Computed values

Ge2C [I-4m2] by DFT-HSE06 → lowest zone-centre optic mode frequency (negative when imaginary) 101.6 cm⁻¹
Hg2BrI [P42cm] by HSE06+D3(BJ) → lowest zone-centre optic mode frequency (negative when imaginary) -131.7 cm⁻¹
O4 Sn3 Zn1 [Amm2, orthorhombic], -3% biaxial strain in the (001) plane by MACE-MPA-0+D3(BJ) (machine-learned potential) → lowest zone-centre optic mode frequency (negative when imaginary) 47.78 cm⁻¹
CsGeSbI6 [P312], at 4 GPa by optB88-vdW → lowest zone-centre optic mode frequency (negative when imaginary) -35.05 cm⁻¹
WC-type niobium mononitride, -1% uniaxial strain along [11-20] by DFT-r2SCAN → lowest zone-centre optic mode frequency (negative when imaginary) 523.2 cm⁻¹
Ge4 P4 Ru1 [P1, triclinic], -3% biaxial strain in the (001) plane by DFT-PBEsol → lowest zone-centre optic mode frequency (negative when imaginary) 129.9 cm⁻¹
HfRuRhGa [F-43m] by DFT-r2SCAN → lowest zone-centre optic mode frequency (negative when imaginary) 174.3 cm⁻¹
Hg1 V3 [Pm-3n, cubic] by DFT-PBEsol → lowest zone-centre optic mode frequency (negative when imaginary) 69.56 cm⁻¹
zinc aluminum selenide (ZnAl2Se4) [P-42m, tetragonal], +0.75% uniaxial strain along [110] by PBEsol+U → lowest zone-centre optic mode frequency (negative when imaginary) 81.16 cm⁻¹, one-third of the trace of the high-frequency dielectric tensor 6.594, directionally averaged long-wavelength refractive index 2.568
HfIrCu [Cmcm], -1.5% biaxial strain in the (010) plane by DFT-r2SCAN → lowest zone-centre optic mode frequency (negative when imaginary) 86.71 cm⁻¹
Ag4 Ba1 La1 [F-43m, cubic] by PET-OMat-S (machine-learned potential) → lowest zone-centre optic mode frequency (negative when imaginary) 50.11 cm⁻¹
2H-YCuO2 [P63/mmc, hexagonal], -1.6% uniaxial strain along [0001] by DFT-PBEsol → lowest zone-centre optic mode frequency (negative when imaginary) 30.81 cm⁻¹, one-third of the trace of the high-frequency dielectric tensor 5.089, directionally averaged long-wavelength refractive index 2.256, linear birefringence (e-ray index minus o-ray index) -0.146
MgIr2Ga [P4/mmm] by DFT-PBEsol → lowest zone-centre optic mode frequency (negative when imaginary) 83.69 cm⁻¹
Be1 Cd1 Se1 Te1 [Pmm2, orthorhombic], +1% biaxial strain in the (100) plane by PET-MAD-S 1.6 (machine-learned potential) → lowest zone-centre optic mode frequency (negative when imaginary) 66.14 cm⁻¹
Al2 Mg1 Se4 [I-42m, tetragonal], -1.5% biaxial strain in the (001) plane by DFT-PBEsol → lowest zone-centre optic mode frequency (negative when imaginary) 82.85 cm⁻¹, one-third of the trace of the high-frequency dielectric tensor 5.769, directionally averaged long-wavelength refractive index 2.402, linear birefringence (e-ray index minus o-ray index) -0.085
Al3 In2 N2 Sb3 [R3m, rhombohedral] by PET-OMat-S (machine-learned potential) → lowest zone-centre optic mode frequency (negative when imaginary) 22.63 cm⁻¹